First-principles data

| Formula | Symmetry | Functional | Result |
|---|---|---|---|
| Y4CuAl3 | P4/mmm, No. 123 | r2SCAN meta-GGA | unscreened plasma frequency 3.08 eV; rms Fermi velocity ⟨v_F²⟩^(1/2) 3.78 ×10⁵ m/s; ρ·λ 23.1 ×10⁻¹⁶ Ω m²; lowest free-carrier plasma energy 2.96 eV; Drude plasma energy (maximum over directions) 3.14 eV; resistivity × MFP along the best axis 22.5 ×10⁻¹⁶ Ω m² |
| HfPdAgAl | F-43m, No. 216 | r2SCAN meta-GGA | unscreened plasma frequency 4.32 eV; rms Fermi velocity ⟨v_F²⟩^(1/2) 5.91 ×10⁵ m/s; ρ·λ 15.8 ×10⁻¹⁶ Ω m² |
| SrPt2InSn | P21/m, No. 11 | r2SCAN meta-GGA | unscreened plasma frequency 4.26 eV; rms Fermi velocity ⟨v_F²⟩^(1/2) 6.29 ×10⁵ m/s; ρ·λ 18.0 ×10⁻¹⁶ Ω m²; lowest free-carrier plasma energy 2.63 eV; Drude plasma energy (maximum over directions) 5.26 eV; resistivity × MFP along the best axis 12.3 ×10⁻¹⁶ Ω m² |
| Sc2Hf2Al | Cmcm, No. 63 | r2SCAN meta-GGA | unscreened plasma frequency 1.91 eV; rms Fermi velocity ⟨v_F²⟩^(1/2) 1.94 ×10⁵ m/s; ρ·λ 28.5 ×10⁻¹⁶ Ω m²; lowest free-carrier plasma energy 1.25 eV; Drude plasma energy (maximum over directions) 2.20 eV; resistivity × MFP along the best axis 22.0 ×10⁻¹⁶ Ω m² |
| LaCu4Ag | F-43m, No. 216 | r2SCAN meta-GGA | unscreened plasma frequency 3.54 eV; rms Fermi velocity ⟨v_F²⟩^(1/2) 4.37 ×10⁵ m/s; ρ·λ 18.8 ×10⁻¹⁶ Ω m² |
| Hf2Ir3Al | P63/mmc, No. 194 | r2SCAN meta-GGA | unscreened plasma frequency 3.86 eV; rms Fermi velocity ⟨v_F²⟩^(1/2) 3.78 ×10⁵ m/s; ρ·λ 13.4 ×10⁻¹⁶ Ω m²; lowest free-carrier plasma energy 3.38 eV; Drude plasma energy (maximum over directions) 4.68 eV; resistivity × MFP along the best axis 10.2 ×10⁻¹⁶ Ω m² |
| Sc7Pd2Se2 | Imm2, No. 44 | r2SCAN meta-GGA | unscreened plasma frequency 2.05 eV; rms Fermi velocity ⟨v_F²⟩^(1/2) 1.97 ×10⁵ m/s; ρ·λ 24.8 ×10⁻¹⁶ Ω m²; lowest free-carrier plasma energy 0.89 eV; Drude plasma energy (maximum over directions) 3.22 eV; resistivity × MFP along the best axis 10.5 ×10⁻¹⁶ Ω m² |
| NaAg2PtBr8 | P2/m | r²SCAN+rVV10 | unscreened plasma frequency 1.33 eV; rms Fermi velocity ⟨v_F²⟩^(1/2) 2.29 ×10⁵ m/s; ρ·λ 68.2 ×10⁻¹⁶ Ω m²; lowest free-carrier plasma energy 0.47 eV; Drude plasma energy (maximum over directions) 2.11 eV; resistivity × MFP along the best axis 28.6 ×10⁻¹⁶ Ω m² |
| LuNiGe2 | Immm, No. 71 | r2SCAN meta-GGA | unscreened plasma frequency 4.03 eV; rms Fermi velocity ⟨v_F²⟩^(1/2) 5.54 ×10⁵ m/s; ρ·λ 17.9 ×10⁻¹⁶ Ω m²; lowest free-carrier plasma energy 2.89 eV; Drude plasma energy (maximum over directions) 4.64 eV; resistivity × MFP along the best axis 13.6 ×10⁻¹⁶ Ω m² |
| HfFePdAl | F-43m, No. 216 | r2SCAN meta-GGA | unscreened plasma frequency 3.33 eV; rms Fermi velocity ⟨v_F²⟩^(1/2) 3.87 ×10⁵ m/s; ρ·λ 18.0 ×10⁻¹⁶ Ω m² |
| La3Ir2PtZn3 | P-62m, No. 189 | r2SCAN meta-GGA | unscreened plasma frequency 3.15 eV; rms Fermi velocity ⟨v_F²⟩^(1/2) 3.85 ×10⁵ m/s; ρ·λ 21.2 ×10⁻¹⁶ Ω m²; lowest free-carrier plasma energy 2.80 eV; Drude plasma energy (maximum over directions) 3.74 eV; resistivity × MFP along the best axis 14.0 ×10⁻¹⁶ Ω m² |
| MnSc3Hf3N8 | R-3m, No. 166 | r2SCAN meta-GGA | unscreened plasma frequency 3.47 eV; rms Fermi velocity ⟨v_F²⟩^(1/2) 6.94 ×10⁵ m/s; ρ·λ 29.0 ×10⁻¹⁶ Ω m²; lowest free-carrier plasma energy 3.43 eV; Drude plasma energy (maximum over directions) 3.53 eV; resistivity × MFP along the best axis 27.9 ×10⁻¹⁶ Ω m² |